Calculated properties

| Formula | Symmetry | Functional | Remark | Energy relative to the composition-weighted average of GaN and BN in their F$\bar{4}$3m forms [meV atom⁻¹] |
|---|---|---|---|---|
| BGaN$_2$ | #115 | RPA@r2SCAN | doubtful: the cell and its end members may not have kept one structure | 359.3 |